Simulation summary

When L12 ScAl3 (elements: metals) is calculated with r2SCAN, the formation energy E_f of the most favorable swap defect between two different elements is 3.08 eV.
When monoclinic Sc6CN2 (100) (space group C2/m) is calculated with r2SCAN (remark: on (100), next to Sc), the r²SCAN co-adsorption energy of adjacent H2 fragments is -1.64 eV.
We ran r2SCAN+rVV10 on triclinic Mg3Cd2In6 (space group P-1) and found that its formation energy from the elements is -0.05 eV atom⁻¹.
When rhombohedral Li3Ga7 (0001) (space group R-3m) is calculated with r2SCAN, the vacuum work function is 4.27 eV.
When monoclinic BiAsTe3 (space group P21/m) is calculated with r2SCAN+rVV10, the volume is 32.9 Å³/atom.
We ran r2SCAN on monoclinic NdIO5 (space group C2/c) and found that its volumetric mass density is 5.67 g/cm^3 and its signed distance to the hull of all other phases (positive above) is 50 meV per atom.
We ran r2SCAN on the (001) surface of Sc4Se3S2 (space group C2/m) and found that its specific surface energy is 0.58 J/m2.
We ran r2SCAN+rVV10 on ilmenite-type ZnTiO3 and found that its conduction-band effective mass is 3.63 m0.
We ran r2SCAN on CoSn-type PtTl (0001) and found that its vacuum work function is 3.79 eV.
We ran r2SCAN+rVV10 on hexagonal PaAg2 (10-11) (space group P6/mmm) and found that its specific surface energy is 1.66 J/m2.
We ran r2SCAN on cubic PtSnTe (space group P213) and found that its formation energy E_f of the most favorable swap defect between two different elements is 0.57 eV.
We ran r2SCAN on orthorhombic SrCaSi (102) (space group Pnma) and found that its specific surface energy is 0.79 J/m2.
We ran r2SCAN on orthorhombic ScRh3Ga2 (100) (space group Cmmm) and found that its vacuum work function is 4.44 eV.
We ran DD-RSH-CAM with spin-orbit coupling on rhombohedral Y6WO12 (space group R-3) and found that its theoretical difference between the lowest direct and fundamental band gaps (E_dir − Eg) in DD-RSH-CAM is 0.07 eV.
We ran r2SCAN on hexagonal ScZr2N3 (space group P63mc) and found that its weighted surface energy γ̄ (Wulff shape) is 2.172 J/m2, its surface area fraction of the dominant form on the equilibrium crystal shape is 45 %, its flatness of the equilibrium crystal shape is 1, its elongation of the Wulff polyhedron is 1.32, its sphericity Ψ of the equilibrium particle shape is 0.93 and its ΔEf (5 nm particle) is -1.844 eV atom⁻¹.
We ran r2SCAN on orthorhombic K2CoO4 (space group Pnma) and found that its formation energy from the elements is -1.20 eV atom⁻¹.
When rhombohedral GaGeSe (space group R-3m) is calculated with r2SCAN+rVV10, the volumetric mass density is 5.09 g/cm^3, the signed distance to the hull of all other phases (positive above) is 8 meV per atom and the atomisation energy per atom is 3.71 eV atom⁻¹.
We ran r2SCAN on tetragonal FeCo8 (space group I4/mmm) and found that its net magnetic moment μ is 1.94 μB/atom.
When rhombohedral TlSmS2 (space group R-3m) is calculated with r2SCAN, the energy separation to the next conduction band at the CBM is 0.16 eV, the minimum energy spacing between the highest and second-highest valence bands near the band edge is 0.99 eV, the mh* along the lightest direction is 0.22 m0, the largest principal effective mass of holes is 0.57 m0, the splitting between the spin-up and spin-down valence band maxima is 0.00 eV and the separation ΔE between the top valence band and the next lower band at the hole band edge is 1.08 eV.
We ran r2SCAN on orthorhombic CsMoN2 (space group Pbcm) and found that its volumetric mass density is 5.22 g/cm^3, its signed distance to the hull of all other phases (positive above) is 7 meV per atom, its atomisation energy per atom is 4.56 eV atom⁻¹ and its total DOS at the Fermi energy is 0.35 per eV per atom.
When Fe5Co4Ge (space group R-3m) is calculated with r2SCAN, the maximum on-site magnetic moment is 2.98 μB, the magnetic polarization J is 2.04 T, the magnitude of the spin polarisation P at the Fermi energy is 41 % and the energy of the lowest non-ferromagnetic order relative to the ferromagnetic state is 51 meV per magnetic atom.
We ran r2SCAN on LaZn11 (space group I41/amd) and found that its rigidity modulus is 57 GPa and its Young's modulus E is 142 GPa.
We ran r2SCANh on neutral V_O in tetragonal GeO2 and found that its change in net spin moment caused by a single vacancy is 0.00 μB.
When brownmillerite-type Ca2MnGaO5 (space group Ima2) is calculated with r2SCAN (remark: the magnetic order is undecided), the net magnetic moment μ is 0.44 μB/atom.
When orthorhombic La3PtSi3 (space group Imm2) is calculated with r2SCAN (remark: the magnetic order is undecided), the maximum on-site magnetic moment is 0.10 μB, the magnetic polarization J is 0.04 T and the magnitude of the spin polarisation P at the Fermi energy is 23 %.
When neutral V_O in monoclinic PbTeO3 (space group P21/m) is calculated with r2SCAN+rVV10, the change in net spin moment caused by a single vacancy is 0.00 μB.
When CsIn2Br3 (space group Cmcm) is calculated with r2SCAN+rVV10, the net magnetic moment μ is 0.00 μB/atom.
When Cu6MnWSe8 (space group P-4m2) is calculated with r2SCAN+rVV10, the bulk modulus B0 is 40 GPa.
When cubic Pd2AuHg (331) (space group Fm-3m) is calculated with r2SCAN, the vacuum work function is 4.77 eV.
When tetragonal Er2CuAl (space group P4/mmm) is calculated with r2SCAN (remark: 4f moments left out), the net magnetic moment μ is 0.00 μB/atom.
We ran r2SCAN on red bronze KMo3O9 (space group C2/m) and found that its rigidity modulus is 32 GPa and its Young's modulus E is 78 GPa.
When monoclinic Ni3RhGe4 (space group P21/m) is calculated with r2SCAN, the volume is 13.8 Å³/atom.